Simulation summary

WC predicts that Ca substituting for Pd (site 2 of 2) in TiAl3-type Pd3In in I4/mmm (1 in 24) (remark: doubtful: it includes the strain energy of another functional's geometry) has an energy of substitution of -0.39 eV.
PET-OMAD-S (machine-learned potential) gives Zn substituting for Cu in Sc2CuSi3 in Fmmm (1 in 6) an energy of substitution of 0.70 eV.
r2SCAN+rVV10 predicts that S substituting for P in SrFe2P4 in I4/mmm (1 in 16) has an energy of substitution of 0.12 eV.
optPBE-vdW gives Ge substituting for Al in Heusler NbCo2Al in Fm-3m (1 in 8) (remark: doubtful: it includes the strain energy of another functional's geometry) an energy of substitution of 0.83 eV.